DFT results

## rhombohedral VS2 [R3m], on the lattice of TaS2
r²SCAN+D3(BJ) results
DOS within ~0.2 eV of EF: 0.246 states/eV per atom
spin polarization P close to the Fermi level: 93.50 %
highest spin magnetic moment among all atomic sites: 1.188 μB

## Cu2HgTiSeTe3 [Cm]
SevenNet-0 (machine-learned potential) results
Hill shear modulus: 10.76 GPa
modulus of elasticity (Hill average): 29.88 GPa
Poisson's ratio (Voigt–Reuss–Hill average): 0.388
longitudinal acoustic velocity (polycrystalline average): 3.109 km/s
shear sound speed (polycrystalline): 1.328 km/s
Debye temperature derived from elastic moduli: 146.3 K

## rhombohedral Hf2MnCo3 [R-3m]
DFT-r2SCAN results
remark: doubtful
Hill shear modulus: 77.83 GPa
modulus of elasticity (Hill average): 201.2 GPa
elastic modulus C11: 291.4 GPa
elastic modulus C12: 109.2 GPa
elastic modulus C13: 95.74 GPa
elastic modulus C33: 270.4 GPa

## cubic Ba4Pd [Pm-3m], on the lattice of Ba4Ni
DFT-HSE06 results
Poisson's ratio (Voigt–Reuss–Hill average): 0.273
longitudinal acoustic velocity (polycrystalline average): 2.597 km/s
shear sound speed (polycrystalline): 1.452 km/s
Debye temperature derived from elastic moduli: 128.9 K

## cubic Ti3Sn [Pm-3m], +1.12% shear strain between [110] and [001]
AM05 results
calculated energy gap: 0.00 eV

## orthorhombic Pb2SnSeTe2 [Immm]
PET-OMat-S (machine-learned potential) results
Hill shear modulus: 19.64 GPa
modulus of elasticity (Hill average): 51.00 GPa
Poisson's ratio (Voigt–Reuss–Hill average): 0.298
longitudinal acoustic velocity (polycrystalline average): 3.063 km/s
shear sound speed (polycrystalline): 1.642 km/s
Debye temperature derived from elastic moduli: 170.3 K

## orthorhombic C6H3I3 [P2_12_12_1], at 4.5 GPa
rev-vdW-DF2 results
calculated energy gap: 2.38 eV

## cinnabar-type CdTe
ωB97X results
remark: doubtful
calculated smallest direct gap: 5.530 eV
expt.: CdTe (cubic, F-43m): band gap 1.44 eV (direct)

## hexagonal ZrCo6Ge4Si2 [P-6m2]
PET-OMat-S (machine-learned potential) results
Hill shear modulus: 102.7 GPa
modulus of elasticity (Hill average): 258.6 GPa
elastic modulus C11: 302.1 GPa
elastic modulus C12: 96.50 GPa
elastic modulus C13: 95.77 GPa
elastic modulus C33: 449.0 GPa

## Hf3SnC2 [P63/mmc]
DFT-r2SCAN results
enthalpy of formation: -1.01 eV/atom

## tetragonal Rh3Ni3Ru2Al8 [P4/mmm], +1% biaxial strain in the (001) plane
HISS results
volume per atom: 12.6 Å3/atom

## cubic Ti3Ni [Pm-3n]
DFT-PBEsol results
DOS within ~0.2 eV of EF: 1.338 states/eV per atom